According to optB88-vdW, Co2Zn2Ge (space group P-3m1) has an atomic volume of 13.7 Å³ per atom.
According to CHGNet 0.3.0 (machine-learned potential), NbMoPd (space group P4/nmm) (ε_biax = -1% in the (001) plane) has an atomic volume of 16.5 Å³ per atom.
According to DFT (r2SCAN), InGa4PAs4 (space group R3m) has an average electron effective mass of 0.05 m0.
At the sX-LDA level, silver tricyanomethanide (space group Ima2) shows a computed Eg^dir of 4.463 eV.